N on O's site near the interface of amorphous Al2O3 on ZnO(11-20), 2.3 angstroms inside the ZnO from interface 1 by HSE06 (remark: one site in one model; a metastable level; this method missed its lab check) => (+2/+1) charge transition level above the VBM of ZnO 1.82 eV, (+1/0) charge transition level above the VBM of ZnO 1.00 eV